Computed values

Crystal & Symmetry & Method & Result \\
\hline
Ca2MgSbAs & Cmc21 & r2SCAN+rVV10 & Ca a-axis RMS displacement at 298 K 0.102 Å; Ca rms displacement from equilibrium along b, ⟨u_b²⟩^(1/2), at 298 K 0.115 Å; rms vibrational amplitude of calcium in the c direction at 298 K 0.114 Å; Mg a-axis RMS displacement at 298 K 0.097 Å; Mg rms displacement from equilibrium along b, ⟨u_b²⟩^(1/2), at 298 K 0.102 Å; rms vibrational amplitude of magnesium in the c direction at 298 K 0.109 Å \\
B3 Ca4 Ho1 O10 & Cm & DFT (r2SCAN) & Ca a-axis RMS displacement at 298 K 0.089 Å; Ca rms displacement from equilibrium along b, ⟨u_b²⟩^(1/2), at 298 K 0.110 Å; rms vibrational amplitude of calcium in the c direction at 298 K 0.084 Å; Ho a-axis RMS displacement at 298 K 0.069 Å; Ho rms displacement from equilibrium along b, ⟨u_b²⟩^(1/2), at 298 K 0.100 Å; rms vibrational amplitude of holmium in the c direction at 298 K 0.066 Å \\
Ba3Fe3NbSi2O14 & P321 & r2SCAN+U & rms vibrational amplitude of barium in the c direction at 298 K 0.091 Å; rms vibrational amplitude of barium in a direction perpendicular to c at 298 K 0.090 Å; rms vibrational amplitude of iron in the c direction at 298 K 0.077 Å; rms vibrational amplitude of iron in a direction perpendicular to c at 298 K 0.081 Å; rms vibrational amplitude of niobium in the c direction at 298 K 0.071 Å; rms vibrational amplitude of niobium in a direction perpendicular to c at 298 K 0.084 Å \\
As1 B1 Ba1 O5 & P3₁21 & DFT (r2SCAN) & rms vibrational amplitude of oxygen in the c direction at 298 K 0.097 Å; rms vibrational amplitude of oxygen in a direction perpendicular to c at 298 K 0.121 Å \\